{"formula": "Li7Ge2", "sg": "Cmmm", "xc": "r2SCAN + spin-orbit coupling", "remark": "The undoped crystal's own electrons and holes change the coefficient by 10 μV/K or more up to 10²¹ per cm³ at 300 K, up to 10²¹ at 600 K and up to 10²¹ at 900 K, and the second set's often at heavier doping and lower temperature too. Those values, of which some even have their sign reversed, hang on the overlap, and on giving electrons and holes the same relaxation time. r2SCAN can close a real gap. HSE06 gives these bands no gap", "conductivity-to-relaxation-time ratio (undoped, c direction, 300 K) [×10¹⁸ per Ω m s]": 260, "conductivity-to-relaxation-time ratio (undoped, c direction, 600 K) [×10¹⁸ per Ω m s]": 260, "conductivity-to-relaxation-time ratio (undoped, c direction, 900 K) [×10¹⁸ per Ω m s]": 260}
{"formula": "BiMg3Sb", "sg": "#2", "xc": "r2SCAN and r2SCAN+rVV10", "total (electronic + ionic) dielectric constant": 14.0}